Simulation summary

crystal	symmetry	system	functional	result
HfNbS4	-	2D slab, in-plane ε_xx = ε_yy = +1%	PBE	density of states within about 0.2 eV of the Fermi energy 0.411 states/eV per atom
orthorhombic Ag6SbSn	Pmm2	+1% (001) biaxial strain	SevenNet-l3i5 (machine-learned potential)	volume per atom 19.9 Å³/atom